Calculated properties

gaseous GaH2(NMe3), name: dihydrido(trimethylamine)gallium by binary-encounter-Bethe (BEB) theory on G0W0 levels//ωB97X-D3(BJ) (remark: not checked against measurements) → electron ionization (EI) cross-section peak energy 72 eV
gaseous CF3SF5, name: trifluoromethylsulfur pentafluoride by binary-encounter-Bethe (BEB) theory on G0W0 levels//ωB97X-D3(BJ) (remark: not checked against measurements) → electron ionization (EI) cross-section peak energy 121 eV
gaseous MgCl(OtBu), name: (tert-butoxo)chloromagnesium by binary-encounter-Bethe (BEB) theory on G0W0 levels//ωB97X-D3(BJ) (remark: not checked against measurements) → electron ionization (EI) cross-section peak energy 72 eV
gaseous In(C5Me5)Me, name: methyl(pentamethylcyclopentadienyl)indium by binary-encounter-Bethe (BEB) theory on G0W0 levels//ωB97X-D3(BJ) (remark: not checked against measurements) → electron ionization (EI) cross-section peak energy 70 eV